Calculated properties

crystal & functional & remark & result \\
\hline
P63/mmc Sr(0001) on Pm-3m RuAl(111), fit 2 & r2SCAN+rVV10 & - & interface separation energy 3.08 J/m²; minimum distance across the interface d$_{min}$ 3.03 Å; work function of Sr minus that of RuAl -1.71 eV \\
Al$_{0.9375}$Ga$_{0.0625}$As$_{0.375}$Sb$_{0.625}$–In$_{0.25}$Al$_{0.5}$Ga$_{0.25}$As$_{0.875}$Sb$_{0.125}$ heterointerface on In$_{0.75}$Al$_{0.25}$As(110) & HSE06 with spin–orbit coupling & - & conduction band offset ΔE$_c$ (positive if lower in Al$_{0.9375}$Ga$_{0.0625}$As$_{0.375}$Sb$_{0.625}$) -0.671 eV; valence band offset ΔE$_v$ (positive if lower in In$_{0.25}$Al$_{0.5}$Ga$_{0.25}$As$_{0.875}$Sb$_{0.125}$) 0.0861 eV; calculated band gap E$_g$ of Al$_{0.9375}$Ga$_{0.0625}$As$_{0.375}$Sb$_{0.625}$ 1.49 eV; calculated band gap E$_g$ of In$_{0.25}$Al$_{0.5}$Ga$_{0.25}$As$_{0.875}$Sb$_{0.125}$ 0.901 eV \\
CdS(100) [F$\bar{4}$3m] deposited on BaSnO$_3$(100) [Pm$\bar{3}$m], coincidence cell 2 & r2SCAN+rVV10 & - & interface separation energy 1.32 J/m²; minimum distance across the interface d$_{min}$ 2.31 Å; interface dipole Δ 0.203 eV \\
La$_4$O$_4$Se$_3$(100) [Amm2] deposited on SrS(100) [Fm$\bar{3}$m] & r2SCAN+rVV10 with HSE06 band edges & - & valence band offset ΔE$_v$ (positive if lower in SrS) 0.223 eV; conduction band offset ΔE$_c$ (positive if lower in SrS) -0.965 eV \\
AlGaAs (Al content 43.75%)–Zn$_{0.125}$Mg$_{0.875}$S$_{0.5625}$Se$_{0.4375}$ heterointerface on In$_{0.6875}$Al$_{0.3125}$P(110) & HSE06 with spin–orbit coupling & - & valence band offset ΔE$_v$ (positive if lower in Zn$_{0.125}$Mg$_{0.875}$S$_{0.5625}$Se$_{0.4375}$) 1.92 eV; calculated band gap E$_g$ of Al$_{0.4375}$Ga$_{0.5625}$As 1.59 eV; calculated band gap E$_g$ of Zn$_{0.125}$Mg$_{0.875}$S$_{0.5625}$Se$_{0.4375}$ 3.67 eV \\
Ru(0001) on LiF(001) (rock salt structure) & r2SCAN+rVV10 & this method failed a lab check: a work of adhesion's change between two substrates & work of interfacial separation per unit area 0.410 J/m²; work of adhesion W$_{ad}$ (at most 2γ_metal) 0.409 J/m²; Young's contact angle 151 ° \\
ML MoS$_2$/Ti(10$\bar{1}$1) & r2SCAN+rVV10 with HSE06 band edges & the sheet didn't stay whole; this method failed a lab check: a barrier's change between two contacts, against spectra & n-type SBH 0.991 eV; p-type SBH 1.09 eV \\
Nb$_2$Se$_9$(001) [P$\bar{1}$] deposited on BeSe(100) [F$\bar{4}$3m] & r2SCAN+rVV10 with HSE06 band edges & - & valence band offset ΔE$_v$ (positive if lower in BeSe) -0.291 eV; conduction band offset ΔE$_c$ (positive if lower in BeSe) -2.14 eV \\
BaTiO$_3$(11$\bar{2}$0) [R3m] deposited on CaF$_2$(110) [Fm$\bar{3}$m], coincidence cell 2 & r2SCAN+rVV10 with HSE06 band edges & - & valence band offset ΔE$_v$ (positive if lower in CaF$_2$) 2.87 eV; conduction band offset ΔE$_c$ (positive if lower in CaF$_2$) -2.96 eV \\
Bi$_2$SiO$_5$(100) [Cmc2$_1$] contacted by TaN(10$\bar{1}$1) [P$\bar{6}$2m] & r2SCAN+rVV10 with HSE06 band edges & this method failed a lab check: a barrier's change between two metals on one substrate & n-type SBH 0.769 eV; p-type SBH 2.97 eV \\
Fd-3m MgCu2(110) on R-3m RbSmO2(10-14) & r2SCAN+rVV10 & this method failed a lab check: work of separation & interface separation energy 1.18 J/m² \\
XeF$_4$(10$\bar{2}$) [P2$_1$/c] deposited on CaZrO$_3$(001) [Pnma] & r2SCAN+rVV10 with HSE06 band edges & - & valence band offset ΔE$_v$ (positive if lower in CaZrO$_3$) -1.89 eV; conduction band offset ΔE$_c$ (positive if lower in CaZrO$_3$) -2.88 eV \\